First-principles data

| compound | symmetry | case | method | remark | result |
|---|---|---|---|---|---|
| cubic Gd3ScO | Pm-3m | +2.4% biaxial (001) strain at constant perpendicular cell length | PBEsol+SOC | not the ground state | calculated band gap 0.00 eV |
| WMoO6 | R3m | +1% uniaxial strain along [0001] | r²SCAN | without LO-TO splitting | top optical phonon 1058 cm⁻¹ |
| rhombohedral Sn3NO4F3 | R3 | under an applied pressure of 2.5 GPa | HSE | - | density 4.569 g/cm³; mean distance to the nearest neighbour 1.764 Å; shortest distance from O to its first shell of neighbours 1.241 Å; longest distance from O to its first shell of neighbours 2.106 Å |
| CaBi2ZrO6 | R3 | at 3 GPa | r²SCAN | - | change in volume -3.746 % |
| tetragonal Li2InAlS4 | I-42m | - | r²SCAN50 | - | calculated band gap 6.17 eV |
| cubic KRbAgRhF6 | F-43m | - | OFR2 | doubtful: the cell and its end members may not have kept one structure | energy of mixing from Rb2AgRhF6 and K2AgRhF6 in the Fm-3m structure 0.542 meV/atom |
| monoclinic MoSn3S6Se2 | C2/m | - | GGA-PBEsol | without LO-TO splitting | top optical phonon 318 cm⁻¹ |
| monoclinic LiSeSbS | Pm | +1.5% [001]/[010] shear strain | HSE | doubtful: the k-points may have missed a band edge, or a crossing of bands | calculated band gap 0.21 eV |